Computed values

Within HSE06 on r2SCAN geometries, an H atom (neighbours Zn at 1.63 Å (which has 3 O), Zn at 1.76 Å (3 O); nearest O at 2.66 and 2.71 Å) at an O vacancy holding one H (charge +1; as H on metal; the missing O was bonded to 1 In and 3 Zn; nearest metals Zn at 1.9 Å, Zn at 2.0 Å, Zn at 2.1 Å, Zn at 2.7 Å and In at 3.0 Å) in amorphous In-Zn-O with In:Zn = 1:1 (remark: such values missed their lab check, which had only other elements; a learned potential made the glass; includes a lasting rearrangement of the glass) is found to have a quadrupole coupling C_Q of ²H of 0.073 MHz and a field-gradient asymmetry η of 0.24.